At the B2GP-PLYP-D3(BJ)//ωB97X-D3(BJ) level, electron attachment to an isolated Ge(SH)4 molecule with dissociation into neutral Ge(SH)3 and the SH⁻ anion (remark: not checked against measurements) shows an E_th (thermochemical, 0 K) of 0.89 eV.

At the ωB97M-V//ωB97X-D3(BJ) level, gas-phase cleavage of MoCl3(NH2)⁺ into MoCl3 and NH2 with charge retention on NH2 (remark: not checked against measurements) shows a dissociation energy (T = 0 K) of 5.97 eV.